According to DFT-r2SCAN, double perovskite Ba₂ZnWO₆ (remark: doubtful) has a hole mass (harmonic mean over directions) of 0.863 m_e.
At the DFT-HSE06 level, BaAs₃ in No. 14 (remark: doubtful) shows a hole mass (harmonic mean over directions) of 0.907 m_e.
At the DFT-PBEsol level, Pb2Cu2ZnO2S2 in I4/mmm shows a hole mass (harmonic mean over directions) of 0.723 m_e, a shear modulus (Hill average) of 36.36 GPa, a Young's modulus (Hill average) of 96.66 GPa, an elastic constant C11 of 170.1 GPa and an elastic constant C12 of 98.43 GPa.
According to DFT-HSE06, TiSn₃S₇Se in No. 160 (+2% axial strain in the [0001] direction) (remark: doubtful: the k-points may have missed a band edge, or a crossing of bands) has a hole mass (harmonic mean over directions) of 1.322 m_e.
According to DFT (LDA), Mg2Cd2HgTe5 in Cm (-1% biaxial strain in the (001) plane) has a hole mass (harmonic mean over directions) of 0.209 m_e.
According to DFT-r2SCAN, Al₅NAs₂P₂ in No. 160 has a hole mass (harmonic mean over directions) of 0.335 m_e.
At the DFT-HSE06 level, Au₂Al₂S₃Te in No. 5 shows a hole mass (harmonic mean over directions) of 0.593 m_e.
According to DFT-PBEsol, AgAsF₄ in No. 31 (remark: doubtful) has a hole mass (harmonic mean over directions) of 4.345 m_e.
At the DFT-r2SCAN level, Sn₄AtI₇ in No. 8 shows a hole mass (harmonic mean over directions) of 0.781 m_e.
According to r²SCAN-L, Na₂YSbTe₄ in No. 10 has a hole mass (harmonic mean over directions) of 0.351 m_e.
According to DFT-PBEsol, Ba₃Sc₄O₉ in No. 148 (remark: doubtful) has a hole mass (harmonic mean over directions) of 1.464 m_e.
According to DFT-r2SCAN, zinc-blende AlN ([110]–[001] shear strain: +4.5%) has a hole mass (harmonic mean over directions) of 0.710 m_e, an energy relative to the unstrained cell of 13.00 meV/atom and a shear stress of 8.928 GPa.
According to r²SCAN+D3(BJ)-ATM, C₆H₆O₄ in No. 4 (4 GPa) has a hole mass (harmonic mean over directions) of 2.447 m_e.
According to r²SCAN+D3(BJ), C₂H₄N₂S₂ in No. 14 (remark: doubtful) has a hole mass (harmonic mean over directions) of 1.703 m_e.
At the LAK level, MgScNO in Pbcm (at 3 GPa) (remark: doubtful) shows a hole mass (harmonic mean over directions) of 0.528 m_e.
According to vdW-DF-cx, Sr₂TeI₂ in No. 166 has a hole mass (harmonic mean over directions) of 0.577 m_e, a shear modulus (Hill average) of 10.52 GPa, a Young's modulus (Hill average) of 26.92 GPa, an elastic constant C11 of 38.78 GPa and an elastic constant C12 of 11.96 GPa.